First-principles data

At the HSE06 level, LuScTa2O8 [P2, No. 3] (remark: doubtful: it includes the strain energy of another functional's geometry) shows an energy of mixing ΔE_mix (reference states: ScTaO4 and LuTaO4, both in space group P2/c) of 6.955 meV/atom.